DFT results

Crystal; Case; Method; Remark; Switching barrier [meV per 5-atom cell]
monolayer Ga2S3 in the α-In2Se3 structure; biaxial strain: +4%, polarization reversal: uniform, lattice: fixed; GGA-PBEsol; not checked against measurements; 62.30
monolayer In2S3 in the α-In2Se3 structure; uniform polarization reversal at fixed lattice; LDA; not checked against measurements; 27.21
monolayer In2Se3 with the α-In2Se3-type structure; biaxial strain: +1%, polarization reversal: uniform, lattice: fixed; HSE06 on r2SCAN+rVV10 geometries; "not checked against measurements; not at this method's own saddle"; 98.83